First-principles data

Q: What does r2SCAN on r2SCAN+rVV10 geometries give for a surface Hf atom (bonded to 6 O, and to F of the adsorbate; 1.5 Å below the adsorbate-free surface's top heavy atom) beside reacted SiMe3F (split into C3H9Si (on O) and F (on Hf)) on hydroxylated monoclinic HfO2(-111), with 2.3 terminal OH and 2.3 bridging OH per nm² (coverage 0.76 per nm²) (remark: other products may be lower)?
A: The ground-state q_Bader(Hf) is 2.71 e and the Q_Bader of Hf (final state, incl. core-hole charge) is 2.87 e.